{"formula": "monoclinic NiCa2TeO6", "sg": "P21/c", "xc": "r2SCAN meta-GGA", "ΔE_f [eV per atom]": -2.2}
{"formula": "Y3GeSi4", "sg": "Amm2", "xc": "HSE06 hybrid DFT", "ΔE_f [eV per atom]": -0.7}
{"formula": "tetragonal Pd2ThLaAs2O2", "sg": "P4mm", "xc": "r2SCAN meta-GGA", "ΔE_f [eV per atom]": -2.1}
{"formula": "orthorhombic AlNi4Ca", "sg": "Cmmm", "xc": "GGA-PBEsol", "ΔE_f [eV per atom]": -0.3}
{"formula": "trigonal CuGeSbI3", "sg": "P-3m1", "xc": "r2SCAN meta-GGA", "ΔE_f [eV per atom]": -0.2}
{"formula": "tetragonal BiPb2TlTe4", "sg": "P4/mmm", "xc": "r2SCAN meta-GGA", "ΔE_f [eV per atom]": -0.4}
{"formula": "tetragonal TiThLaRbO6", "sg": "P4/nmm", "xc": "r2SCAN meta-GGA", "ΔE_f [eV per atom]": -3.5}
{"formula": "monoclinic Fe3V17Sb16", "sg": "P2/m", "case": "spin polarisation off", "xc": "r2SCAN meta-GGA", "ΔE_f [eV per atom]": -0.1}
{"formula": "orthorhombic Sn3GeO8", "sg": "Cmmm", "xc": "r2SCAN meta-GGA", "ΔE_f [eV per atom]": -1.8}
{"formula": "monoclinic Ta2TiN4", "sg": "C2/m", "xc": "r2SCAN meta-GGA", "ΔE_f [eV per atom]": -1.4}
{"formula": "monoclinic LiGeSeS", "sg": "P21", "xc": "r2SCAN+D4", "ΔE_f [eV per atom]": -0.8}
{"formula": "Ta55Sb8Se10", "sg": "I4/mmm", "xc": "r2SCAN meta-GGA", "ΔE_f [eV per atom]": -0.3}
{"formula": "triclinic PdBeCl6", "sg": "P1", "xc": "r2SCAN meta-GGA", "ΔE_f [eV per atom]": -0.9}
{"formula": "VAuB", "sg": "Cmcm", "xc": "r2SCAN meta-GGA", "ΔE_f [eV per atom]": -0.4}
{"formula": "rhombohedral Nb3TaO6", "sg": "R-3", "xc": "r2SCAN meta-GGA", "ΔE_f [eV per atom]": -2.6}
{"formula": "rhombohedral Rb2HI", "sg": "R-3m", "xc": "r2SCAN+rVV10", "ΔE_f [eV per atom]": -0.9}
{"formula": "monoclinic SnCu2Cs2Se2S2", "sg": "C2/m", "xc": "r2SCAN+rVV10", "ΔE_f [eV per atom]": -0.8}
{"formula": "hexagonal Ni2Te3Se", "sg": "P63mc", "xc": "r2SCAN+rVV10", "ΔE_f [eV per atom]": -0.2}
{"formula": "tetragonal Cd4Se3S", "sg": "I-42m", "xc": "r2SCAN meta-GGA", "ΔE_f [eV per atom]": -0.8}
{"formula": "orthorhombic Be2SiS2Cl4", "sg": "Ibam", "xc": "r2SCAN meta-GGA", "ΔE_f [eV per atom]": -1.3}
{"formula": "rhombohedral Hf2CaN2", "sg": "R-3m", "xc": "r2SCAN meta-GGA", "ΔE_f [eV per atom]": -1.5}
{"formula": "RbLa4As2Te3", "sg": "R-3m", "xc": "r2SCAN meta-GGA", "ΔE_f [eV per atom]": -1.8}
{"formula": "Ca3MgCdO5", "sg": "Cm", "xc": "r2SCAN meta-GGA", "ΔE_f [eV per atom]": -2.7}
{"formula": "orthorhombic AlNi5Co4", "sg": "Cmmm", "xc": "r2SCAN meta-GGA", "ΔE_f [eV per atom]": -0.2}
{"formula": "orthorhombic PtBa3O4", "sg": "Cmm2", "xc": "r2SCAN meta-GGA", "ΔE_f [eV per atom]": -2.3}
{"formula": "tetragonal ZnLa2BaSe5", "sg": "I4/mcm", "xc": "r2SCAN+rVV10", "ΔE_f [eV per atom]": -2.0}
{"formula": "zircon-type lutetium orthoarsenate", "xc": "r2SCAN meta-GGA", "ΔE_f [eV per atom]": -2.6}
{"formula": "tetragonal Ga3Hf6Ge5Si2Te2", "sg": "I-4m2", "xc": "r2SCAN+rVV10", "ΔE_f [eV per atom]": -0.6}
{"formula": "rhombohedral Zr12Pd8N9", "sg": "R-3", "xc": "r2SCAN meta-GGA", "ΔE_f [eV per atom]": -1.4}
{"formula": "tetragonal Sn2CuAs3", "sg": "I-4m2", "xc": "r2SCAN+rVV10", "ΔE_f [eV per atom]": 0.0}
{"formula": "tetragonal Ti4MnO10", "sg": "I41/a", "xc": "r2SCAN+U", "ΔE_f [eV per atom]": -3.0}
{"formula": "cubic Al2Co", "sg": "Fm-3m", "xc": "r2SCAN meta-GGA", "ΔE_f [eV per atom]": -0.2}